DFT results

Calculations on the (101) surface of Mn3Co7 (space group P4/mmm) (9.6 Å film) with MEAM (force field) (remark: not the ground state) yield a specific surface energy of 1.90 J/m².